Calculated properties

Task: estimate the r²SCAN on HSE06 geometries result for the As(Si)-Cᵢ complex in 4H-carborundum (P6₃mc, hexagonal) (4H polytype, charge 0, spin 1/2, on the hexagonal site of Si, about Cs symmetry, nucleus: C with 4 Si at 1.85 to 1.89 Å, 3.72 Å from the atom with the most spin, mean of 2 alike) (remark: in a test radical the isotropic part was over 25% off the all-electron value).
Answer: ¹³C Fermi contact term a 26.3 MHz and ¹³C anisotropic hyperfine parameter b (A∥ = a + 2b) 2.35 MHz

Q: What does r²SCAN on HSE06 geometries give for the Mg(C) defect in cubic diamond (carbon) (charge -1, spin 1/2, about C3v symmetry, nucleus: C with 3 C at 1.48 to 1.49 Å and 1 Mg at 1.83 Å, 3.03 Å from the atom with the most spin, mean of 3 alike) (remark: in a test radical the isotropic part was over 25% off the all-electron value)?
A: The ¹³C Fermi contact term a is 6.80 MHz and the ¹³C anisotropic hyperfine parameter b (A∥ = a + 2b) is 6.16 MHz.